| compound | space group | method | result |
|---|---|---|---|
| Sc<sub>2</sub>NiCuC | P4/mmm, no. 123 | r²SCAN | number of electrons in occupied 3d states per Sc atom 1.9; occupied Sc 3d band centre relative to E<sub>F</sub> -2.35 eV; number of electrons in occupied 3d states per Ni atom 8.6; occupied Ni 3d band centre relative to E<sub>F</sub> -2.62 eV; number of electrons in occupied 3d states per Cu atom 9.7; occupied Cu 3d band centre relative to E<sub>F</sub> -3.07 eV |
| LaAgGa<sub>3</sub> | I4mm, no. 107 | r²SCAN | number of electrons in occupied 5d states per La atom 2.1; occupied La 5d band centre relative to E<sub>F</sub> -2.33 eV; number of electrons in occupied 4f states per La atom 0.2; occupied La 4f band centre relative to E<sub>F</sub> -1.58 eV; number of electrons in occupied 4d states per Ag atom 9.6; occupied Ag 4d band centre relative to E<sub>F</sub> -5.66 eV |